Calculated properties

cyclo[C(CHCH)CHCHCHCHCH]* + * → cyclo[C(CHCH)CCHCHCHCH]* + H* over Ru(10-15) by harmonic transition-state theory on optB88-vdW//rev-vdW-DF2 (remark: the same calculation in rev-vdW-DF2 missed its lab check on barriers) → log10 of the rate constant of the forward reaction in s⁻¹ at 200 °C 5.7, log10 of the rate constant of the forward reaction in s⁻¹ at 300 °C 7.1, log10 of the rate constant of the forward reaction in s⁻¹ at 400 °C 8.0, log10 kb (s⁻¹ per site, unit coverages) at 300 °C 5.6
SiH2N(CH3)2(ads) → SiHN(CH3)2(ads) + H(ads) on the Mo(111) surface by harmonic transition-state theory on rev-vdW-DF2 (remark: this method missed its lab check on barriers) → log10 of the rate constant of the forward reaction in s⁻¹ at 200 °C 10.9, log10 of the rate constant of the forward reaction in s⁻¹ at 300 °C 11.4, log10 of the rate constant of the forward reaction in s⁻¹ at 400 °C 11.7, log10 kb (s⁻¹ per site, unit coverages) at 300 °C 9.1